Calculated properties

r2SCAN on r2SCAN+rVV10 geometries predicts that a surface Ru atom (bonded to 12 Ru; 2.1 Å below the surface's top heavy atom; one of 16 alike) of (0001) surface of ruthenium with every fcc hollow occupied by one hydrogen atom has a Bader charge on Ru in the ground state of 0.04 e and a Q_Bader of Ru (final state, incl. core-hole charge) of -0.27 e.